Computed values

Cu2MgBaSi2 (No. 164) by r²SCAN => average interband ε₂ between 800 and 2500 nm 14
Gd2CCl (No. 166) by r²SCAN => volume scaling exponent of the magnetic moment 0.16, inverse volume compressibility 69.6 GPa